First-principles data

Ga2AsP(100) [zincblende (110)] covered by NdGa2(10-12) | r2SCAN+rVV10 with HSE06 band edges (remark: this method failed a lab check: a barrier's change between two metals on one substrate; 4f levels left out) | electron Schottky barrier 1.10 eV | hole Schottky barrier 0.66 eV
Y2SiO5(−111) (X2 oxyorthosilicate structure)/Ag(111) interface | r2SCAN+rVV10 with HSE06 band edges | electron Schottky barrier 3.26 eV
film of Rh(110) on cubic LaAlO3(110) | r2SCAN+rVV10 (remark: this method failed a lab check: work of separation) | work of interfacial separation 1.75 J m⁻²
Li3N(10-10) covered by Ti3Se4(10-10) | r2SCAN+rVV10 with HSE06 band edges (remark: this method failed a lab check: a barrier's change between two metals on one substrate) | electron Schottky barrier -0.10 eV | hole Schottky barrier 2.11 eV
Si2N2O(110) (sinoite structure)/Co(0001) interface | r2SCAN+rVV10 | interfacial distance 1.86 Å
R-3c LaCuO3(01-12) on R-3 CaSnO3(10-14) | r2SCAN+rVV10 (remark: this method failed a lab check: work of separation) | work of interfacial separation 1.44 J m⁻²
CuInS2(110)/AlAs(110) junction | r2SCAN+rVV10 with HSE06 band edges | valence band discontinuity ΔEv (positive if higher in CuInS2) -0.10 eV
tetragonal GeO2(110) covered by FeCo(110) | r2SCAN+rVV10 with HSE06 band edges (remark: this method failed a lab check: a barrier's change between two metals on one substrate) | electron Schottky barrier 0.67 eV | hole Schottky barrier 3.08 eV
LaH2/SiGe(100) | r2SCAN with HSE06 band edges (remark: this method failed its lab check) | electron Schottky barrier 0.32 eV | hole Schottky barrier 0.72 eV
Pm-3m YPt3(110) on P21/m In6S7(100) | r2SCAN+rVV10 with HSE06 band edges (remark: this method failed a lab check: a barrier's change between two metals on one substrate) | electron Schottky barrier 0.47 eV | hole Schottky barrier 0.24 eV
Ir(111) contact to 1L SnS | r2SCAN+rVV10 (remark: the sheet didn't stay whole) | rigid work of separation 2.028 J m⁻² | interlayer distance 2.352 Å | work function Φ of the contact 5.615 eV | change in vacuum level upon adsorption of the 2D material -1.527 eV
film of NiSb2(101) on V3S(110) | r2SCAN+rVV10 | work of interfacial separation 2.01 J m⁻² | shortest interatomic distance across the interface 2.63 Å | Φ(NiSb2) − Φ(V3S) 1.14 eV